Task: estimate the r²SCAN result for the neutral P vacancy (site 2 of 2) in Sn3P4 [No. 166] (supercell size: 28 atoms).
Answer: density of states within about 0.4 eV of the Fermi energy 0.270 states/eV per atom

Task: estimate the HSE result for the neutral vanadium vacancy in V2W [No. 227] (supercell size: 24 atoms).
Answer: density of states within about 0.4 eV of the Fermi energy 0.521 states/eV per atom

Q: What does PBEsol+DMFT give for the (100) Ca2CuF8 surface [No. 12] (13.3 Å thick film)?
A: The largest local d moment surviving at long times in the paramagnet is 0.964 μB, the largest instantaneous d-shell moment m_inst is 1.330 μB and the quasiparticle mass enhancement is 2.850.

Q: What does EAM (force field) give for CoPt3Cu5 [No. 42]?
A: The polycrystalline transverse sound velocity is 1.840 km/s and the Debye temperature derived from elastic moduli is 268.5 K.